First-principles data

* aqueous oxidation of the Si-B bond of Si(OH)3-BH3⁻ (a cluster model of boron-doped silicon) by HO2⁻, 3 further explicit waters, etchant at 1 mol/L, one-step oxidation: r2SCAN-D4/SMD//B3LYP-D4 (remark: this method missed its lab check; continuum solvation is poor at so high a charge) activation free energy at 25 °C (largest rise from the reactants or any earlier minimum) 37.5 kJ/mol, log10 k (Eyring, per bond, k in s⁻¹, 25 °C, 1 M etchant) 6.2
* N_O near the SiO2/GaN polar-face interfaces, 5.8 Å into the amorphous SiO2 from interface 1, the Ga face, (0001), of GaN against SiO2, at a site bonded to 2 Si: HISS (remark: one site in one model; the same calculation in HSE06 missed its lab check) thermodynamic charge transition level ε(+1/0) referenced to the GaN valence band maximum 0.82 eV, thermodynamic charge transition level ε(0/-1) referenced to the GaN valence band maximum 3.18 eV